First-principles data

Formula, Case, Functional, Result
"Tm-doped m-ZrO2 (P21/c), 12.5 cat% Tm, with 3.12% compensating O vacancies", "zero pressure, one Zr28Tm4O62 SQS", r2SCAN+rVV10, Born effective charge Z* of Tm (average) 3.87 e; Born effective charge Z* of Zr (average) 5.21 e; Born effective charge Z* of O (average) -2.60 e
polar Pca2₁ HfO2 containing Tm on 12.5% of cation sites together with compensating O-site vacancies on 3.12% of O sites, "zero pressure, one Hf28Tm4O62 SQS", r2SCAN+rVV10, Born effective charge Z* of Tm (average) 3.89 e; Born effective charge Z* of Hf (average) 5.13 e; Born effective charge Z* of O (average) -2.57 e